DFT results

1. Ca2TeI2 [#166]: r2SCAN+rVV10 mean electron effective mass 0.72 m_e
2. BiCdBr [Cm]: r2SCAN+rVV10 mean electron effective mass 0.21 m_e
3. BaZnF6 [R-3m]: DFT (r2SCAN) mean electron effective mass 11.00 m_e
4. CaHf15O31 [#1]: DFT (r2SCAN) mean electron effective mass 4.00 m_e
5. NaNbO3 [#62]: DFT (r2SCAN) mean electron effective mass 0.54 m_e
6. Sr4Fe4O11 [#58]: r2SCAN+U mean electron effective mass 1.00 m_e
7. C9H13AgBr2N4S [#2]: r2SCAN+rVV10 mean electron effective mass 9.50 m_e
8. NaPd2S3 [#164]: DFT (r2SCAN) mean electron effective mass 0.55 m_e
9. UBr2F2 [#12]: r2SCAN+rVV10 mean electron effective mass 15.00 m_e
10. ScTaV2O6 [#146]: r2SCAN+U mean electron effective mass 2.70 m_e
11. Ba3In2P4 [#58]: r2SCAN+rVV10 mean electron effective mass 0.28 m_e
12. AcFeTcO6 [#149]: r2SCAN+U mean electron effective mass 4.70 m_e
13. AgInTeSe [#9]: r2SCAN+rVV10 mean electron effective mass 0.07 m_e
14. Ca5Si2As6 [Pbam]: DFT (r2SCAN) mean electron effective mass 0.27 m_e
15. KNa3F4 [Cmmm]: DFT (r2SCAN) mean electron effective mass 0.57 m_e
16. HgH4TeO6 [#33]: r2SCAN+rVV10 mean electron effective mass 0.49 m_e
17. BaSr2Y6O12 [#174]: DFT (r2SCAN) mean electron effective mass 0.79 m_e
18. Lu2ZnSe4 [#227]: r2SCAN+rVV10 mean electron effective mass 0.21 m_e
19. Li2HgGa2Cl6 [P-1]: r2SCAN+rVV10 mean electron effective mass 1.00 m_e
20. CaY2Te4 [#74]: r2SCAN+rVV10 mean electron effective mass 0.38 m_e
21. Ba4Ir3O10 [#14]: hybrid DFT (HSE06) mean electron effective mass 3.60 m_e
22. K2MoO4 [#12]: DFT (r2SCAN) mean electron effective mass 3.50 m_e
23. C11H7N [#4]: r2SCAN+rVV10 mean electron effective mass 4.00 m_e
24. RbCmTe4 [#125]: r2SCAN+rVV10 mean electron effective mass 0.78 m_e
25. KCN [#160]: DFT (r2SCAN) mean electron effective mass 1.00 m_e
26. Se2O2F2 [#5]: r2SCAN+rVV10 mean electron effective mass 1.10 m_e
27. Rb3LiZn2F8 [P-3m1]: DFT (r2SCAN) mean electron effective mass 0.61 m_e
28. Zn2TeSe [#156]: r2SCAN+rVV10 mean electron effective mass 0.15 m_e
29. K2HgTeSe [#11]: r2SCAN+rVV10 mean electron effective mass 0.33 m_e
30. RbMn2Br6 [#12]: r2SCAN+U+rVV10 mean electron effective mass 30.00 m_e
31. Rb2TlScBr6 [#148]: r2SCAN+rVV10 mean electron effective mass 2.30 m_e
32. Y2GaSbO7 [#74]: DFT (r2SCAN) mean electron effective mass 0.40 m_e